Simulation summary

With HSE06 + Boltzmann transport with a constant relaxation time, we obtain for NiAs-type CuSn in P63/mmc (r2SCAN structure) (remark: the same calculation in r2SCAN missed its lab check on Hall coefficients for a constant mean free path) an ordinary RH at 295 K (H ∥ a, low-field limit, negative if electron-like) of -0.331 ×10⁻¹⁰ m³/C, an ordinary part of the weak-field Hall coefficient at 295 K for H//c (RH < 0 if electron-like) of -0.667 ×10⁻¹⁰ m³/C and a direction-averaged ordinary low-field Hall coefficient RH at 295 K (negative for electrons) of -0.443 ×10⁻¹⁰ m³/C.

With PBEsol + Boltzmann transport with a constant relaxation time, we obtain for La3Ta2N6 in I4/mmm (r2SCAN structure) (remark: the same calculation in r2SCAN missed its lab check on Hall coefficients for a constant mean free path; so anisotropic that a polycrystal's value can lie far from the mean) an ordinary RH at 295 K (H ∥ a, low-field limit, negative if electron-like) of -7.04 ×10⁻¹⁰ m³/C, an ordinary part of the weak-field Hall coefficient at 295 K for H//c (RH < 0 if electron-like) of -13.1 ×10⁻¹⁰ m³/C and a direction-averaged ordinary low-field Hall coefficient RH at 295 K (negative for electrons) of -9.04 ×10⁻¹⁰ m³/C.

Calculations on SrAu3Ge in P4/nmm (r2SCAN structure) with r2SCAN + Boltzmann transport with a constant relaxation time (remark: this method missed its lab check on Hall coefficients for a constant mean free path) yield an ordinary RH at 295 K (H ∥ a, low-field limit, negative if electron-like) of -1.85 ×10⁻¹⁰ m³/C, an ordinary part of the weak-field Hall coefficient at 295 K for H//c (RH < 0 if electron-like) of -2.12 ×10⁻¹⁰ m³/C and a direction-averaged ordinary low-field Hall coefficient RH at 295 K (negative for electrons) of -1.94 ×10⁻¹⁰ m³/C.

With RPBE + Boltzmann transport with electron-phonon scattering, we obtain for cubic LaBi in Fm-3m, cubic (remark: the same calculation in r2SCAN missed its lab check on Hall coefficients for a constant mean free path; without dispersion, so weakly bound layers or chains may lie too far apart; the functionals disagree on the Hall coefficient's sign) an initial slope dρ_H/dB of the ordinary Hall resistivity at 295 K (negative if electron-like) of -31.6 ×10⁻¹⁰ m³/C and a 295 K carrier Hall mobility (phonon scattering only) of 42 cm2/V·s.

With HSE06 + Boltzmann transport with a constant relaxation time, we obtain for hexagonal Hf5Ge3 in P6_3/mcm, hexagonal (r²SCAN geometry) (remark: the same calculation in r2SCAN missed its lab check on Hall coefficients for a constant mean free path) an ordinary RH at 295 K (H ∥ a, low-field limit, negative if electron-like) of -1.25 ×10⁻¹⁰ m³/C, an ordinary part of the weak-field Hall coefficient at 295 K for H//c (RH < 0 if electron-like) of 12.3 ×10⁻¹⁰ m³/C and a direction-averaged ordinary low-field Hall coefficient RH at 295 K (negative for electrons) of 3.28 ×10⁻¹⁰ m³/C.

With LAK + Boltzmann transport with a constant mean free path, we obtain for hexagonal Ta4AlC3 in P6_3/mmc, hexagonal (r²SCAN geometry) (remark: the same calculation in r2SCAN missed its lab check) an ordinary RH at 295 K (H ∥ a, low-field limit, negative if electron-like) of -7.48 ×10⁻¹⁰ m³/C, an ordinary part of the weak-field Hall coefficient at 295 K for H//c (RH < 0 if electron-like) of -0.858 ×10⁻¹⁰ m³/C and a direction-averaged ordinary low-field Hall coefficient RH at 295 K (negative for electrons) of -5.27 ×10⁻¹⁰ m³/C.

With r2SCAN + SOC + Boltzmann transport with a constant mean free path, we obtain for tetragonal ZrCuSi2 in P4/nmm, tetragonal (r²SCAN geometry) (remark: the same calculation in r2SCAN missed its lab check) an ordinary RH at 295 K (H ∥ a, low-field limit, negative if electron-like) of 6.61 ×10⁻¹⁰ m³/C, an ordinary part of the weak-field Hall coefficient at 295 K for H//c (RH < 0 if electron-like) of 1.66 ×10⁻¹⁰ m³/C and a direction-averaged ordinary low-field Hall coefficient RH at 295 K (negative for electrons) of 4.96 ×10⁻¹⁰ m³/C.

Calculations on cubic SrPdSi in P2_13, cubic (r²SCAN geometry) with r2SCAN + SOC + Boltzmann transport with a constant relaxation time (remark: the same calculation in r2SCAN missed its lab check on Hall coefficients for a constant mean free path) yield an initial slope dρ_H/dB of the ordinary Hall resistivity at 295 K (negative if electron-like) of 12.8 ×10⁻¹⁰ m³/C.

Calculations on cubic NbO in Pm-3m, cubic (r²SCAN geometry) with HSE06 + Boltzmann transport with a constant relaxation time (remark: the same calculation in r2SCAN missed its lab check on Hall coefficients for a constant mean free path; the mean Hall coefficient's sign depends on the scattering that is assumed) yield an initial slope dρ_H/dB of the ordinary Hall resistivity at 295 K (negative if electron-like) of 1.25 ×10⁻¹⁰ m³/C.

Calculations on cubic perovskite BaNbO3 (r²SCAN geometry) with r2SCAN + Boltzmann transport with a constant relaxation time (remark: this method missed its lab check on Hall coefficients for a constant mean free path) yield an initial slope dρ_H/dB of the ordinary Hall resistivity at 295 K (negative if electron-like) of -3.19 ×10⁻¹⁰ m³/C.

Calculations on NaZnSb in P4/nmm (r2SCAN structure) with r2SCAN + Boltzmann transport with a constant relaxation time (remark: this method missed its lab check on Hall coefficients for a constant mean free path; it has a gap, or nearly one, in some functional, so may be no metal; so anisotropic that a polycrystal's value can lie far from the mean) yield an ordinary RH at 295 K (H ∥ a, low-field limit, negative if electron-like) of 154 ×10⁻¹⁰ m³/C, an ordinary part of the weak-field Hall coefficient at 295 K for H//c (RH < 0 if electron-like) of -145 ×10⁻¹⁰ m³/C and a direction-averaged ordinary low-field Hall coefficient RH at 295 K (negative for electrons) of 54.5 ×10⁻¹⁰ m³/C.

Calculations on TaIr in Pmma (r2SCAN structure, axes b < c < a) with PBEsol + Boltzmann transport with a constant mean free path (remark: the same calculation in r2SCAN missed its lab check; a component's sign depends on the scattering that is assumed) yield an ordinary RH at 295 K (H ∥ a, low-field limit, negative if electron-like) of -0.290 ×10⁻¹⁰ m³/C, an ordinary Hall effect (OHE) coefficient in a weak b-axis magnetic field at 295 K (negative for electrons) of 0.973 ×10⁻¹⁰ m³/C, an ordinary part of the weak-field Hall coefficient at 295 K for H//c (RH < 0 if electron-like) of 0.886 ×10⁻¹⁰ m³/C and a direction-averaged ordinary low-field Hall coefficient RH at 295 K (negative for electrons) of 0.523 ×10⁻¹⁰ m³/C.

With LAK + Boltzmann transport with a constant relaxation time, we obtain for Sr2Cu6P5 in I4/mmm (r2SCAN structure) (remark: the same calculation in r2SCAN missed its lab check on Hall coefficients for a constant mean free path) an ordinary RH at 295 K (H ∥ a, low-field limit, negative if electron-like) of 9.61 ×10⁻¹⁰ m³/C, an ordinary part of the weak-field Hall coefficient at 295 K for H//c (RH < 0 if electron-like) of 4.74 ×10⁻¹⁰ m³/C and a direction-averaged ordinary low-field Hall coefficient RH at 295 K (negative for electrons) of 7.99 ×10⁻¹⁰ m³/C.

Calculations on A15 Mo3Ga (r²SCAN geometry) with r2SCAN + Boltzmann transport with a constant mean free path (remark: this method missed its lab check) yield an initial slope dρ_H/dB of the ordinary Hall resistivity at 295 K (negative if electron-like) of -2.08 ×10⁻¹⁰ m³/C.

With r2SCAN + Boltzmann transport with a constant mean free path, we obtain for BaZn2Sn2 in P4/nmm (r2SCAN structure) (remark: this method missed its lab check; may not be converged; so anisotropic that a polycrystal's value can lie far from the mean) an ordinary RH at 295 K (H ∥ a, low-field limit, negative if electron-like) of 9.20 ×10⁻¹⁰ m³/C, an ordinary part of the weak-field Hall coefficient at 295 K for H//c (RH < 0 if electron-like) of 2.40 ×10⁻¹⁰ m³/C and a direction-averaged ordinary low-field Hall coefficient RH at 295 K (negative for electrons) of 6.93 ×10⁻¹⁰ m³/C.

With r2SCAN + SOC + Boltzmann transport with a constant mean free path, we obtain for orthorhombic Lu3Pd2Ga9 in Immm, orthorhombic (relaxed using the r2SCAN functional, a the shortest axis and c the longest) (remark: the same calculation in r2SCAN missed its lab check; a component's sign depends on the scattering that is assumed) an ordinary RH at 295 K (H ∥ a, low-field limit, negative if electron-like) of 5.61 ×10⁻¹⁰ m³/C, an ordinary Hall effect (OHE) coefficient in a weak b-axis magnetic field at 295 K (negative for electrons) of -2.23 ×10⁻¹⁰ m³/C, an ordinary part of the weak-field Hall coefficient at 295 K for H//c (RH < 0 if electron-like) of 0.969 ×10⁻¹⁰ m³/C and a direction-averaged ordinary low-field Hall coefficient RH at 295 K (negative for electrons) of 1.45 ×10⁻¹⁰ m³/C.

With r2SCAN + SOC + Boltzmann transport with a constant mean free path, we obtain for B19 MgCd (relaxed using the r2SCAN functional, b the shortest axis and c the longest) (remark: the same calculation in r2SCAN missed its lab check) an ordinary RH at 295 K (H ∥ a, low-field limit, negative if electron-like) of 2.13 ×10⁻¹⁰ m³/C, an ordinary Hall effect (OHE) coefficient in a weak b-axis magnetic field at 295 K (negative for electrons) of 1.17 ×10⁻¹⁰ m³/C, an ordinary part of the weak-field Hall coefficient at 295 K for H//c (RH < 0 if electron-like) of 2.36 ×10⁻¹⁰ m³/C and a direction-averaged ordinary low-field Hall coefficient RH at 295 K (negative for electrons) of 1.88 ×10⁻¹⁰ m³/C.

With PBEsol + Boltzmann transport with a constant relaxation time, we obtain for orthorhombic Pd2Sb in Cmc2_1, orthorhombic (r2SCAN-relaxed structure, a < c < b) (remark: the same calculation in r2SCAN missed its lab check on Hall coefficients for a constant mean free path; a component's sign depends on the scattering that is assumed) an ordinary RH at 295 K (H ∥ a, low-field limit, negative if electron-like) of -12.3 ×10⁻¹⁰ m³/C, an ordinary Hall effect (OHE) coefficient in a weak b-axis magnetic field at 295 K (negative for electrons) of 1.65 ×10⁻¹⁰ m³/C, an ordinary part of the weak-field Hall coefficient at 295 K for H//c (RH < 0 if electron-like) of -2.67 ×10⁻¹⁰ m³/C and a direction-averaged ordinary low-field Hall coefficient RH at 295 K (negative for electrons) of -4.44 ×10⁻¹⁰ m³/C.

Calculations on LiTl in Pm-3m (r2SCAN structure) with PBEsol + Boltzmann transport with a constant mean free path (remark: the same calculation in r2SCAN missed its lab check) yield an initial slope dρ_H/dB of the ordinary Hall resistivity at 295 K (negative if electron-like) of -0.139 ×10⁻¹⁰ m³/C.

With r2SCAN + SOC + Boltzmann transport with a constant relaxation time, we obtain for orthorhombic TiIrGe in Pnma, orthorhombic (relaxed using the r2SCAN functional, b the shortest axis and c the longest) (remark: the same calculation in r2SCAN missed its lab check on Hall coefficients for a constant mean free path) an ordinary RH at 295 K (H ∥ a, low-field limit, negative if electron-like) of -1.09 ×10⁻¹⁰ m³/C, an ordinary Hall effect (OHE) coefficient in a weak b-axis magnetic field at 295 K (negative for electrons) of 0.393 ×10⁻¹⁰ m³/C, an ordinary part of the weak-field Hall coefficient at 295 K for H//c (RH < 0 if electron-like) of -1.27 ×10⁻¹⁰ m³/C and a direction-averaged ordinary low-field Hall coefficient RH at 295 K (negative for electrons) of -0.657 ×10⁻¹⁰ m³/C.

Calculations on cubic YHg in Pm-3m, cubic with PBEsol + Boltzmann transport with electron-phonon scattering (remark: the same calculation in r2SCAN missed its lab check on Hall coefficients for a constant mean free path; the functionals disagree on the Hall coefficient's sign) yield an initial slope dρ_H/dB of the ordinary Hall resistivity at 295 K (negative if electron-like) of -1.27 ×10⁻¹⁰ m³/C and a 295 K carrier Hall mobility (phonon scattering only) of 2.9 cm2/V·s.

With PBEsol + Boltzmann transport with a constant relaxation time, we obtain for C15 Al2Ca (r²SCAN geometry) (remark: the same calculation in r2SCAN missed its lab check on Hall coefficients for a constant mean free path) an initial slope dρ_H/dB of the ordinary Hall resistivity at 295 K (negative if electron-like) of 1.80 ×10⁻¹⁰ m³/C.

Calculations on monoclinic ZrTiTe4 in P2/m, monoclinic (r2SCAN-relaxed structure, b < c < a) with LAK + Boltzmann transport with a constant relaxation time (remark: the same calculation in r2SCAN missed its lab check on Hall coefficients for a constant mean free path; without dispersion, so weakly bound layers or chains may lie too far apart; so anisotropic that a polycrystal's value can lie far from the mean) yield a direction-averaged ordinary low-field Hall coefficient RH at 295 K (negative for electrons) of -2.18 ×10⁻¹⁰ m³/C.

With HSE06 + Boltzmann transport with a constant relaxation time, we obtain for stumpflite (PtSb) (r²SCAN geometry) (remark: the same calculation in r2SCAN missed its lab check on Hall coefficients for a constant mean free path) an ordinary RH at 295 K (H ∥ a, low-field limit, negative if electron-like) of 0.133 ×10⁻¹⁰ m³/C, an ordinary part of the weak-field Hall coefficient at 295 K for H//c (RH < 0 if electron-like) of -1.71 ×10⁻¹⁰ m³/C and a direction-averaged ordinary low-field Hall coefficient RH at 295 K (negative for electrons) of -0.483 ×10⁻¹⁰ m³/C.

With PBEsol + Boltzmann transport with a constant mean free path, we obtain for orthorhombic YZn3 in Pnma, orthorhombic (relaxed using the r2SCAN functional, b the shortest axis and c the longest) (remark: the same calculation in r2SCAN missed its lab check) an ordinary RH at 295 K (H ∥ a, low-field limit, negative if electron-like) of 2.06 ×10⁻¹⁰ m³/C, an ordinary Hall effect (OHE) coefficient in a weak b-axis magnetic field at 295 K (negative for electrons) of 2.29 ×10⁻¹⁰ m³/C, an ordinary part of the weak-field Hall coefficient at 295 K for H//c (RH < 0 if electron-like) of 5.53 ×10⁻¹⁰ m³/C and a direction-averaged ordinary low-field Hall coefficient RH at 295 K (negative for electrons) of 3.29 ×10⁻¹⁰ m³/C.

Calculations on cubic Ni2ZnGe in Fm-3m, cubic (r²SCAN geometry) with r2SCAN + SOC + Boltzmann transport with a constant relaxation time (remark: the same calculation in r2SCAN missed its lab check on Hall coefficients for a constant mean free path) yield an initial slope dρ_H/dB of the ordinary Hall resistivity at 295 K (negative if electron-like) of 0.516 ×10⁻¹⁰ m³/C.

Calculations on orthorhombic IrGe in Pnma, orthorhombic (b is the shortest and c the longest lattice vector) with r2SCAN + Boltzmann transport with electron-phonon scattering (remark: this method missed its lab check on Hall coefficients for a constant mean free path; so anisotropic that a polycrystal's value can lie far from the mean) yield an ordinary RH at 295 K (H ∥ a, low-field limit, negative if electron-like) of 1.30 ×10⁻¹⁰ m³/C, an ordinary Hall effect (OHE) coefficient in a weak b-axis magnetic field at 295 K (negative for electrons) of 2.37 ×10⁻¹⁰ m³/C, an ordinary part of the weak-field Hall coefficient at 295 K for H//c (RH < 0 if electron-like) of 1.71 ×10⁻¹⁰ m³/C, a direction-averaged ordinary low-field Hall coefficient RH at 295 K (negative for electrons) of 1.79 ×10⁻¹⁰ m³/C and a Hall mobility μH limited by electron-phonon scattering (T = 295 K, from orientationally averaged quantities) of 5.3 cm2/V·s.

With PBEsol + Boltzmann transport with a constant mean free path, we obtain for rhombohedral Mo3S3Br in R-3, rhombohedral (r²SCAN geometry) (remark: the same calculation in r2SCAN missed its lab check; a component's sign depends on the scattering that is assumed) an ordinary RH at 295 K (H ∥ a, low-field limit, negative if electron-like) of 2.33 ×10⁻¹⁰ m³/C, an ordinary part of the weak-field Hall coefficient at 295 K for H//c (RH < 0 if electron-like) of -1.17 ×10⁻¹⁰ m³/C and a direction-averaged ordinary low-field Hall coefficient RH at 295 K (negative for electrons) of 1.16 ×10⁻¹⁰ m³/C.

Calculations on cubic NbBe2 in Fd-3m, cubic (r²SCAN geometry) with LAK + Boltzmann transport with a constant relaxation time (remark: the same calculation in r2SCAN missed its lab check on Hall coefficients for a constant mean free path) yield an initial slope dρ_H/dB of the ordinary Hall resistivity at 295 K (negative if electron-like) of 2.19 ×10⁻¹⁰ m³/C.

Calculations on orthorhombic W3CoB3 in Cmcm, orthorhombic (relaxed using the r2SCAN functional, a the shortest axis and c the longest) with PBEsol + Boltzmann transport with a constant mean free path (remark: the same calculation in r2SCAN missed its lab check; the mean Hall coefficient's sign depends on the scattering that is assumed) yield an ordinary RH at 295 K (H ∥ a, low-field limit, negative if electron-like) of 3.35 ×10⁻¹⁰ m³/C, an ordinary Hall effect (OHE) coefficient in a weak b-axis magnetic field at 295 K (negative for electrons) of 3.44 ×10⁻¹⁰ m³/C, an ordinary part of the weak-field Hall coefficient at 295 K for H//c (RH < 0 if electron-like) of -2.96 ×10⁻¹⁰ m³/C and a direction-averaged ordinary low-field Hall coefficient RH at 295 K (negative for electrons) of 1.27 ×10⁻¹⁰ m³/C.

With HSE06 + Boltzmann transport with a constant mean free path, we obtain for tetragonal Pd5InSe in P4/mmm, tetragonal (r²SCAN geometry) (remark: the same calculation in r2SCAN missed its lab check) an ordinary RH at 295 K (H ∥ a, low-field limit, negative if electron-like) of -9.08 ×10⁻¹⁰ m³/C, an ordinary part of the weak-field Hall coefficient at 295 K for H//c (RH < 0 if electron-like) of 0.740 ×10⁻¹⁰ m³/C and a direction-averaged ordinary low-field Hall coefficient RH at 295 K (negative for electrons) of -5.81 ×10⁻¹⁰ m³/C.

With r2SCAN + Boltzmann transport with a constant mean free path, we obtain for NiAs-type NbS (r²SCAN geometry) (remark: this method missed its lab check; the lattice has imaginary phonons at 295 K in one or more functionals) an ordinary RH at 295 K (H ∥ a, low-field limit, negative if electron-like) of -1.95 ×10⁻¹⁰ m³/C, an ordinary part of the weak-field Hall coefficient at 295 K for H//c (RH < 0 if electron-like) of -0.239 ×10⁻¹⁰ m³/C and a direction-averaged ordinary low-field Hall coefficient RH at 295 K (negative for electrons) of -1.38 ×10⁻¹⁰ m³/C.